Task: estimate the DFT-r2SCAN result for a Fe-for-Ga substitution neighboring a Mg-for-Ga substitution in hexagonal gallium mononitride (ground-state structure at each charge state q) (remark: not checked against measurements).
Answer: relaxation volume (charge 0) 2.5 Å³, slope of the formation energy with tensile biaxial strain in the (001) plane (charge 0) -66 meV/%, slope of the formation energy with tensile strain under uniaxial stress along [100] (charge 0, minimum over orientations) -47 meV/% and slope of the formation energy with tensile strain under uniaxial stress along [100] (charge 0, maximum over orientations) -10 meV/%

Q: What does DFT-r2SCAN give for the S interstitial in pentatitanium trisilicide [No. 193] (energetically preferred site, S with 6 neighboring Ti) (remark: rough, from a coarse k-mesh)?
A: The relaxation volume is 9.4 Å³.

Task: estimate the DFT-HSE06 result for a Be-for-Si substitution neighboring a Ti-for-Si substitution in 4H-carborundum (ground-state structure at each charge state q) (remark: not checked against measurements).
Answer: relaxation volume (charge -2, Fermi level at the valence band top) 4.3 Å³, relaxation volume (charge -2, Fermi level at the conduction band bottom) 3.6 Å³, slope of the formation energy with tensile biaxial strain in the (001) plane (charge -2, Fermi level at the valence band top) -118 meV/%, slope of the formation energy with tensile strain under uniaxial stress along [100] (charge -2, Fermi level at the valence band top, minimum over orientations) -57 meV/% and slope of the formation energy with tensile strain under uniaxial stress along [100] (charge -2, Fermi level at the valence band top, maximum over orientations) -42 meV/%

Q: What does DFT-HSE06 give for a Zr-for-In substitution neighboring the In vacancy in bixbyite diindium trioxide [No. 206] (ground-state structure at each charge state q) (remark: not checked against measurements)?
A: The relaxation volume (charge -2, Fermi level at the valence band top) is 5.7 Å³, the relaxation volume (charge -2, Fermi level at the conduction band bottom) is -6.2 Å³, the slope of the formation energy with tensile biaxial strain in the (001) plane (charge -2, Fermi level at the valence band top, minimum over orientations) is -82 meV/%, the slope of the formation energy with tensile biaxial strain in the (001) plane (charge -2, Fermi level at the valence band top, maximum over orientations) is -52 meV/%, the slope of the formation energy with tensile strain under uniaxial stress along [110] (charge -2, Fermi level at the valence band top, minimum over orientations) is -50 meV/% and the slope of the formation energy with tensile strain under uniaxial stress along [110] (charge -2, Fermi level at the valence band top, maximum over orientations) is 7 meV/%.

Task: estimate the DFT-r2SCAN result for a Ga-for-Al substitution neighboring a Si-for-Al substitution in α-aluminum(III) oxide [No. 167] (ground-state structure at each charge state q) (remark: not checked against measurements).
Answer: relaxation volume (charge +1, Fermi level at the valence band top) 0.4 Å³, relaxation volume (charge +1, Fermi level at the conduction band bottom) 8.4 Å³, slope of the formation energy with tensile biaxial strain in the (001) plane (charge +1, Fermi level at the valence band top) 69 meV/%, slope of the formation energy with tensile strain under uniaxial stress along [100] (charge +1, Fermi level at the valence band top, minimum over orientations) 21 meV/% and slope of the formation energy with tensile strain under uniaxial stress along [100] (charge +1, Fermi level at the valence band top, maximum over orientations) 28 meV/%

Task: estimate the DFT-r2SCAN result for a Be-for-Ga substitution neighboring a F-for-O substitution in beta-gallium sesquioxide [No. 12] (ground-state structure at each charge state q) (remark: not checked against measurements).
Answer: relaxation volume (charge 0) -6.0 Å³, slope of the formation energy with tensile biaxial strain in the (001) plane (charge 0) 164 meV/% and slope of the formation energy with tensile strain under uniaxial stress along [100] (charge 0) 38 meV/%

Q: What does DFT-r2SCAN give for Clᵢ diffusion in tantalum disilicide [No. 180] (highest saddle on the diffusion path lying in the (001) plane, nearest neighbours of Cl: 2 Si, 3 Ta, host Si displaced from lattice positions) (remark: rough, from a coarse k-mesh)?
A: The relaxation volume is 28.4 Å³.

Q: What does DD-r2SCAN give for a F-for-O substitution neighboring a Sc-for-Hf substitution in ferroelectric orthorhombic hafnium(IV) oxide (ground-state structure at each charge state q) (remark: not checked against measurements)?
A: The relaxation volume (charge -2, Fermi level at the valence band top) is 5.2 Å³, the relaxation volume (charge -2, Fermi level at the conduction band bottom) is 1.6 Å³, the slope of the formation energy with tensile biaxial strain in the (001) plane (charge -2, Fermi level at the valence band top) is 12 meV/% and the slope of the formation energy with tensile strain under uniaxial stress along [100] (charge -2, Fermi level at the valence band top) is 41 meV/%.

Q: What does DD-r2SCAN give for a Be-for-B substitution neighboring a C-for-B substitution in cubic boron nitride (ground-state structure at each charge state q) (remark: not checked against measurements)?
A: The relaxation volume (charge 0) is 1.0 Å³, the slope of the formation energy with tensile biaxial strain in the (001) plane (charge 0, minimum over orientations) is -54 meV/%, the slope of the formation energy with tensile biaxial strain in the (001) plane (charge 0, maximum over orientations) is -35 meV/%, the slope of the formation energy with tensile strain under uniaxial stress along [110] (charge 0, minimum over orientations) is -32 meV/% and the slope of the formation energy with tensile strain under uniaxial stress along [110] (charge 0, maximum over orientations) is -17 meV/%.

Task: estimate the DFT-r2SCAN result for the B interstitial in niobium disilicide [No. 180] (ground-state configuration, B adjacent to 4 Si and 4 Nb) (remark: rough, from a coarse k-mesh).
Answer: relaxation volume 5.4 Å³

Task: estimate the DFT-r2SCAN result for Bi on Sn's site in rutile SnO2 [P42/mnm] (in its lowest form at each charge) (remark: not checked against measurements).
Answer: relaxation volume (charge -1, Fermi level at the valence band top) 15.5 Å³, relaxation volume (charge -1, Fermi level at the conduction band bottom) 6.9 Å³, slope of the formation energy with tensile biaxial strain in the (001) plane (charge -1, Fermi level at the valence band top) -197 meV/% and slope of the formation energy with tensile strain under uniaxial stress along [100] (charge -1, Fermi level at the valence band top) -39 meV/%

Q: What does DFT-r2SCAN give for a Ga-for-Mg substitution neighboring a N-for-O substitution in rock salt magnesium monoxide (ground-state structure at each charge state q) (remark: not checked against measurements)?
A: The relaxation volume (charge +1, Fermi level at the valence band top) is 2.3 Å³ and the relaxation volume (charge +1, Fermi level at the conduction band bottom) is 12.1 Å³.

Task: estimate the DFT-r2SCAN result for a substitutional B impurity neighboring a substitutional Be impurity in diamond (carbon) (ground-state structure at each charge state q) (remark: the pair may not be bound).
Answer: relaxation volume (charge -2, Fermi level at the valence band top) 5.9 Å³, relaxation volume (charge -2, Fermi level at the conduction band bottom) 4.3 Å³, slope of the formation energy with tensile biaxial strain in the (001) plane (charge -2, Fermi level at the valence band top) -297 meV/%, slope of the formation energy with tensile strain under uniaxial stress along [110] (charge -2, Fermi level at the valence band top, minimum over orientations) -180 meV/% and slope of the formation energy with tensile strain under uniaxial stress along [110] (charge -2, Fermi level at the valence band top, maximum over orientations) -113 meV/%

Q: What does DFT-HSE06 give for a B-for-Si substitution neighboring a C-for-N substitution in disilicon dinitride oxide [No. 36] (ground-state structure at each charge state q) (remark: the pair may not be bound; not checked against measurements)?
A: The relaxation volume (charge -2, Fermi level at the valence band top) is 1.5 Å³, the relaxation volume (charge -2, Fermi level at the conduction band bottom) is -17.0 Å³, the slope of the formation energy with tensile biaxial strain in the (001) plane (charge -2, Fermi level at the valence band top) is -17 meV/% and the slope of the formation energy with tensile strain under uniaxial stress along [100] (charge -2, Fermi level at the valence band top) is -20 meV/%.

Q: What does DFT-r2SCAN give for He migration by the interstitial mechanism in CoSi2 [Fm-3m] (on the way He takes a site of Co and pushes that atom out, at the highest saddle for diffusion in three dimensions, He next to 8 Si and 6 Co, host Co displaced off the lattice sites) (remark: rough, from a coarse k-mesh)?
A: The relaxation volume is 9.8 Å³.

Q: What does DFT-r2SCAN give for the Ga–vacancy pair in metallic silver [No. 225] (lowest-energy state along the hop path) (remark: the same calculation in PBEsol missed its lab check)?
A: The relaxation volume is -7.2 Å³.

Q: What does DFT-r2SCAN give for F bound to a monovacancy in zirconium [No. 194] (F coordinated by 5 Zr) (remark: rough, from a coarse k-mesh)?
A: The relaxation volume is -5.0 Å³.

Q: What does DFT-r2SCAN give for a Fe-for-Ta substitution in B1 tantalum(IV) carbide (remark: not checked against measurements)?
A: The relaxation volume is -1.6 Å³, the local moment on the solute is 3.3 μB, the change in the total moment from the defect is 3.8 μB, the slope of the formation energy with tensile biaxial strain in the (001) plane is 56 meV/% and the slope of the formation energy with tensile strain under uniaxial stress along [100] is 24 meV/%.

Q: What does DD-r2SCAN give for an Y-for-Zr substitution neighboring an Y-for-Zr substitution in ordered Hf₀.₅Zr₀.₅O₂ [No. 7] (ordered alloy, lowest-energy configuration for each charge state) (remark: the pair may not be bound; not checked against measurements)?
A: The relaxation volume (charge -2, Fermi level at the valence band top) is 14.1 Å³, the relaxation volume (charge -2, Fermi level at the conduction band bottom) is 9.8 Å³, the slope of the formation energy with tensile biaxial strain in the (001) plane (charge -2, Fermi level at the valence band top) is -238 meV/% and the slope of the formation energy with tensile strain under uniaxial stress along [100] (charge -2, Fermi level at the valence band top) is -15 meV/%.

Q: What does DFT-HSE06 give for a Ge-for-B substitution neighboring the B vacancy in c-boron monoarsenide (lowest-energy state along the hop path) (remark: not checked against measurements)?
A: The relaxation volume (charge -2, Fermi level at the valence band top) is 13.4 Å³ and the relaxation volume (charge -2, Fermi level at the conduction band bottom) is 15.5 Å³.

Q: What does DFT-HSE06 give for a substitutional Al impurity neighboring a substitutional N impurity in germanium-I (ground-state structure at each charge state q)?
A: The relaxation volume (charge -2, Fermi level at the valence band top) is -18.6 Å³, the relaxation volume (charge -2, Fermi level at the conduction band bottom) is -35.0 Å³, the slope of the formation energy with tensile biaxial strain in the (001) plane (charge -2, Fermi level at the valence band top, minimum over orientations) is 88 meV/%, the slope of the formation energy with tensile biaxial strain in the (001) plane (charge -2, Fermi level at the valence band top, maximum over orientations) is 152 meV/%, the slope of the formation energy with tensile strain under uniaxial stress along [110] (charge -2, Fermi level at the valence band top, minimum over orientations) is -28 meV/% and the slope of the formation energy with tensile strain under uniaxial stress along [110] (charge -2, Fermi level at the valence band top, maximum over orientations) is 123 meV/%.

Q: What does DD-r2SCAN give for a substitutional Pt impurity neighboring the F interstitial in diamond cubic elemental silicon (ground-state structure at each charge state q)?
A: The relaxation volume (charge +1, Fermi level at the valence band top) is 7.0 Å³, the relaxation volume (charge +1, Fermi level at the conduction band bottom) is 4.3 Å³, the slope of the formation energy with tensile biaxial strain in the (001) plane (charge +1, Fermi level at the valence band top) is -55 meV/%, the slope of the formation energy with tensile strain under uniaxial stress along [110] (charge +1, Fermi level at the valence band top, minimum over orientations) is -85 meV/% and the slope of the formation energy with tensile strain under uniaxial stress along [110] (charge +1, Fermi level at the valence band top, maximum over orientations) is 34 meV/%.

Task: estimate the DFT-HSE06 result for Pt on Zn's site in wurtzite ZnO [P63mc] (in its lowest form at each charge) (remark: not checked against measurements).
Answer: relaxation volume (charge +1, Fermi level at the valence band top) 9.1 Å³, relaxation volume (charge +1, Fermi level at the conduction band bottom) 11.7 Å³, slope of the formation energy with tensile biaxial strain in the (001) plane (charge +1, Fermi level at the valence band top) -186 meV/%, slope of the formation energy with tensile strain under uniaxial stress along [100] (charge +1, Fermi level at the valence band top, minimum over orientations) -119 meV/% and slope of the formation energy with tensile strain under uniaxial stress along [100] (charge +1, Fermi level at the valence band top, maximum over orientations) -19 meV/%

Q: What does DFT-r2SCAN give for an Y-for-Al substitution neighboring a Zn-for-Al substitution in wurtzite aluminium nitride [No. 186] (ground-state structure at each charge state q) (remark: not checked against measurements)?
A: The relaxation volume (charge -1, Fermi level at the valence band top) is 16.3 Å³, the relaxation volume (charge -1, Fermi level at the conduction band bottom) is 9.5 Å³, the slope of the formation energy with tensile biaxial strain in the (001) plane (charge -1, Fermi level at the valence band top) is -478 meV/%, the slope of the formation energy with tensile strain under uniaxial stress along [100] (charge -1, Fermi level at the valence band top, minimum over orientations) is -172 meV/% and the slope of the formation energy with tensile strain under uniaxial stress along [100] (charge -1, Fermi level at the valence band top, maximum over orientations) is -166 meV/%.